{"compound": "SrBiO₂I", "space_group": "No. 63", "system": "p-type conduction", "method": "HSE06 + SOC", "Seebeck coefficient at 900 K (doping 1e+18 per cm³) [μV/K]": 804, "Seebeck coefficient at 900 K (doping 1e+19 per cm³) [μV/K]": 606, "Seebeck coefficient at 900 K (doping 1e+20 per cm³) [μV/K]": 408, "Seebeck coefficient at 900 K (doping 1e+21 per cm³) [μV/K]": 211}
{"compound": "ZrV₂O₆", "space_group": "No. 8", "method": "r²SCAN+U and HSE06", "elastic constant (C11) [GPa]": 306, "elastic constant (C12) [GPa]": 97.2, "elastic constant (C13) [GPa]": 131, "elastic constant (C22) [GPa]": 305, "elastic constant (C23) [GPa]": 108, "elastic constant (C33) [GPa]": 250}
{"compound": "Sr3CaCu2O6", "space_group": "Cm", "method": "r²SCAN and HSE06", "highest polar longitudinal frequency [cm-1]": 639}
{"compound": "BaCuGaF6", "space_group": "C2", "method": "r²SCAN", "remark": "has imaginary modes", "most imaginary phonon frequency [cm-1]": -44, "highest phonon frequency [cm-1]": 549, "highest longitudinal phonon frequency at gamma [cm-1]": 548}
{"compound": "karrooite (MgTi₂O₅)", "space_group": "No. 63", "system": "conduction electrons", "method": "HSE06 + SOC", "highest power factor over relaxation time (300 K) [×10¹⁰ W/(m K² s)]": 13, "highest power factor over relaxation time (600 K) [×10¹⁰ W/(m K² s)]": 25, "highest power factor over relaxation time (900 K) [×10¹⁰ W/(m K² s)]": 35}
{"compound": "Cd2P3I", "space_group": "C2/c", "system": "holes", "method": "HSE06 + SOC", "Seebeck coefficient at 600 K (doping 1e+18 per cm³) [μV/K]": 636, "Seebeck coefficient at 600 K (doping 1e+19 per cm³) [μV/K]": 439, "Seebeck coefficient at 600 K (doping 1e+20 per cm³) [μV/K]": 253, "Seebeck coefficient at 600 K (doping 1e+21 per cm³) [μV/K]": 108}
{"compound": "In₄Se₃S₂", "space_group": "No. 12", "method": "r²SCAN+rVV10", "rms displacement at 298 K (S, a) [Å]": 0.110, "rms displacement at 298 K (S, b) [Å]": 0.104, "rms displacement at 298 K (S, c) [Å]": 0.109}
{"compound": "Sr₃Be₂O₅", "space_group": "No. 14", "method": "r²SCAN", "isochoric specific heat at 298 K [J/(g K)]": 0.512}
{"compound": "SrNiSi₂O₆", "space_group": "No. 15", "method": "r²SCAN+U", "percent change of axes for 1 percent of volume (a)": 0.35, "percent change of axes for 1 percent of volume (b)": 0.38, "percent change of axes for 1 percent of volume (c)": 0.31}
{"compound": "PbSb₂O₆", "space_group": "No. 162", "system": "conduction electrons", "method": "r²SCAN + SOC", "Seebeck coefficient at 300 K (doping 1e+18 per cm³) [μV/K]": -382, "Seebeck coefficient at 300 K (doping 1e+19 per cm³) [μV/K]": -193, "Seebeck coefficient at 300 K (doping 1e+20 per cm³) [μV/K]": -60}
{"compound": "C₁₄H₁₆N₂O₈Zn", "space_group": "No. 2", "system": "p-type conduction", "method": "HSE06 + SOC", "Seebeck coefficient at 600 K (doping 1e+18 per cm³) [μV/K]": 737, "Seebeck coefficient at 600 K (doping 1e+19 per cm³) [μV/K]": 539, "Seebeck coefficient at 600 K (doping 1e+20 per cm³) [μV/K]": 341, "Seebeck coefficient at 600 K (doping 1e+21 per cm³) [μV/K]": 146}
{"compound": "ZnIn₂SeS₃", "space_group": "No. 1", "method": "r²SCAN+rVV10", "mean on site force constant (Zn) [N/m]": 104, "mean on site force constant (In) [N/m]": 161, "mean on site force constant (Se) [N/m]": 130, "mean on site force constant (S) [N/m]": 135}
{"compound": "Y₂O(CN₂)₂", "space_group": "No. 15", "method": "r²SCAN", "remark": "without LO-TO splitting", "highest zone-center phonon [cm-1]": 2079}
{"compound": "YNiAl₄Ge₂", "space_group": "No. 166", "method": "r²SCAN", "rms displacement along one axis at 298 K (Y) [Å]": 0.080, "rms displacement along one axis at 298 K (Ni) [Å]": 0.067, "rms displacement along one axis at 298 K (Al) [Å]": 0.081, "rms displacement along one axis at 298 K (Ge) [Å]": 0.075}
{"compound": "NaZr₂AsTe₂", "space_group": "No. 166", "method": "r²SCAN+rVV10", "states at Fermi level with spin-orbit coupling [per eV per atom]": 0.31}
{"compound": "La₂NiCoO₆", "space_group": "No. 148", "method": "r²SCAN+U", "magnetic moment [μB/atom]": 0.30}